According to HSE06, CuC₂N₃ in Pnma ((001) in-plane biaxial strain of +2%) (remark: doubtful: it relaxed to a cell whose proportions differ from the given one's by over 8%) has a computed minimum vertical band gap of 4.797 eV, a strain energy of 0.050 meV per atom and an average in-plane stress (tensile positive) of 0.319 GPa.